Calculated properties

compound & system & theory & result \\
\hline
reaction NbCl5(g) + SiH4(g) → Nb(SiH3)Cl4(g) + HCl(g) & - & ωB97X-D3(BJ) & Nb-Si distance (new bond in the first product) 2.59 Å; Nb-Si Mayer bond order (new bond in the first product) 0.95; Hirshfeld charge on the Nb in the first product 0.63 e; H-Cl distance (new bond in the second product) 1.28 Å; H-Cl Mayer bond order (new bond in the second product) 0.99 \\
gaseous Nb(SiH3)Cl4 & name: tetrachloro(silyl)niobium & ωB97X-D3(BJ) & Nb-Si distance 2.593 Å; shortest Nb-Cl distance (center to ligand) 2.249 Å; longest Nb-Cl distance (center to ligand) 2.294 Å; smallest Cl-Nb-Cl angle 95 degrees; largest Cl-Nb-Cl angle 153 degrees; smallest Cl-Nb-Si angle 77 degrees \\
the gas-phase silylation NbBr5 + Si2H6 → Nb(SiH3)Br4 + SiH3Br & - & ωB97X-D3(BJ) & Nb-Si distance (new bond in the first product) 2.60 Å; Nb-Si Mayer bond order (new bond in the first product) 0.94; Hirshfeld charge on the Nb in the first product 0.53 e; Si-Br distance (new bond in the second product) 2.21 Å; Si-Br Mayer bond order (new bond in the second product) 1.13; Hirshfeld charge on the Si in the second product 0.31 e \\
the gas-phase silylation NbI5 + Si2H6 → Nb(SiH3)I4 + SiH3I & - & ωB97X-D3(BJ) & Nb-Si distance (new bond in the first product) 2.61 Å; Nb-Si Mayer bond order (new bond in the first product) 0.93; Hirshfeld charge on the Nb in the first product 0.41 e; Si-I distance (new bond in the second product) 2.42 Å; Si-I Mayer bond order (new bond in the second product) 1.14; Hirshfeld charge on the Si in the second product 0.28 e \\